Computed values

At the rev-vdW-DF2 level, the reaction CH3N(CH2)CH2CH2N(CH3)CH3* → CH3N(CH3)CH2CH2NCH3* + CH2* on Al-terminated NiAl(100) (remark: the program warned about an electronic state) shows a TS C···N distance (bond cleavage) of 2.42 Å, an absolute value of the transition-state imaginary frequency, frozen slab of 194 cm-1, a q_Bader(ads) at the TS of -1.60 e and a ZPE correction to E_a,fwd of -0.14 eV.